First-principles data

r2SCAN+U gives orthorhombic RbUWO$_6$ (Imma) a closest W–O contact distance of 1.91 Å, a closest U–O contact distance of 2.12 Å and a closest Rb–O contact distance of 3.26 Å.
r2SCAN gives monoclinic Mn$_2$S$_3$ (C2/m) a closest Mn–S contact distance of 2.37 Å.
r2SCAN+rVV10 gives C16H14Cl2N4OZn (P-1) a closest C–H contact distance of 1.07 Å, a shortest C–C distance of 1.20 Å, a closest C–N contact distance of 1.34 Å, a closest C–O contact distance of 1.36 Å, a closest Zn–N contact distance of 2.04 Å and a closest Zn–Cl contact distance of 2.21 Å.
r2SCAN gives hexagonal Ba$_5$In$_6$ (P$\bar{6}$m2) a shortest In–In distance of 3.01 Å and a closest Ba–In contact distance of 3.51 Å.
r2SCAN gives hexagonal La$_2$Pd$_2$GeBi (P$\bar{6}$m2) a closest Pd–Bi contact distance of 2.62 Å, a closest Pd–Ge contact distance of 2.62 Å and a closest La–Ge contact distance of 3.27 Å.
r2SCAN predicts that trigonal ScPd$_2$ZnGa$_2$ (P$\bar{3}$m1) has a closest Pd–Ga contact distance of 2.51 Å, a closest Pd–Zn contact distance of 2.78 Å and a closest Sc–Ga contact distance of 2.92 Å.
r2SCAN gives monoclinic CaLaPd (P2$_1$/c) a closest La–Pd contact distance of 2.93 Å and a closest Ca–Pd contact distance of 3.08 Å.
r2SCAN gives tetragonal SrTiPd$_6$ (P4/mmm) a shortest Pd–Pd distance of 2.70 Å, a closest Ti–Pd contact distance of 2.70 Å and a closest Sr–Pd contact distance of 2.87 Å.
r2SCAN predicts that trigonal SrMgIr$_2$Ga$_2$ (P$\bar{3}$m1) has a closest Ir–Ga contact distance of 2.51 Å, a closest Mg–Ir contact distance of 2.73 Å and a closest Sr–Ga contact distance of 3.31 Å.
r2SCAN gives orthorhombic ScNiZn (Cmcm) a closest Ni–Zn contact distance of 2.52 Å and a closest Sc–Ni contact distance of 2.63 Å.
r2SCAN+U gives monoclinic MgVF$_6$ (C2/m) a closest V–F contact distance of 1.83 Å and a closest Mg–F contact distance of 1.97 Å.
r2SCAN gives cubic Ba$_2$PtInO$_6$ (Fm$\bar{3}$m) a closest Pt–O contact distance of 1.99 Å, a closest In–O contact distance of 2.13 Å and a closest Ba–O contact distance of 2.91 Å.